DFT results

| Compound | Symmetry | System | Method | Strain normal to the (0001) plane [%] |
|---|---|---|---|---|
| ordered ZrSSe0.5Te0.5 | P3m1 | +1.5% equibiaxial strain in (0001) | r2SCAN+D3(BJ) | -0.777 |
| YAlO3 | R-3c | +2.4% biaxial strain in the (0001) plane | DFT-HSE06 | -1.093 |
| ordered Ga0.5Al1.5NP | P3m1 | +4.5% equibiaxial strain in (0001) | DFT-r2SCAN | -3.011 |
| ordered Rb0.5K2.5P | P3m1 | -1.5% equibiaxial strain in (0001) | DFT-HSE06 | 0.596 |
| β-tellurium trioxide | - | +1.2% equibiaxial strain in (0001) | DFT-r2SCAN | -0.722 |
| ordered MgS0.5Te0.5 | P3m1 | +1.5% equibiaxial strain in (0001) | DFT-r2SCAN | -1.276 |
| CuSc2O | R3m | +1.5% equibiaxial strain in (0001) | DFT-r2SCAN | -1.151 |
| Ta2TiCo9 | P-3m1 | +1.5% biaxial strain in the (0001) plane | DFT-r2SCAN | -0.771 |
| Sc2InN3 | P-3m1 | -3.6% equibiaxial strain in (0001) | DFT-r2SCAN | 1.804 |
| NaLiTa2S4 | P-3m1 | -1% biaxial strain in the (0001) plane | DFT-HSE06 | 0.540 |
| MgSc2GeO6 | P-3m1 | +0.8% equibiaxial strain in (0001) | DFT-r2SCAN | -1.483 |
| La2Ni3Ge | P-6m2 | +1% biaxial strain in the (0001) plane | DFT-r2SCAN | -1.023 |